Calculated properties

Task: estimate the PBE+U result for BaMg2V2O8 (R-3).
Answer: largest spin moment on one atom 0.000 μB